The etch step (*O)SiF3 + HF(g) + HF(g) → *OH + HF(g) + SiF4(g) (HF breaking the last Si-O back bond, with a second HF as the proton's relay; once the site has reacted with 1 HF) on OH-terminated α-quartz SiO2(0001) (9.7 geminal silanols/nm²) (1.44 nm² cell) was studied in r2SCAN+rVV10 (remark: other bonds change too), where its d(O–H) of the new bond in the product equals 0.98 Å.